Crystal; Symmetry; Method; Computed least direct gap [eV]; Computed band gap with spin-orbit coupling [eV]; Computed least direct gap with spin-orbit coupling [eV]
SrLuCuTe3; Cmcm, #63; hybrid DFT (HSE06); 1.52; 0.96; 1.31